{"compound": "unsaturated bond on a Si atom bonded to three N atoms, close to the interface of Si3N4 on the polar faces of GaN", "system": "1.0 Å into the amorphous Si3N4 from interface 2, the N face, (000-1), of GaN against Si3N4, total charge 0, reaction: Si-H + H′2 → Si-H′ + HH′", "method": "HISS", "remark": "one path at one site in one model; not checked against measurements", "barrier for the forward reaction [eV]": 2.03, "reverse energy barrier [eV]": 2.70, "reaction energy (negative = exothermic) [eV]": -0.67}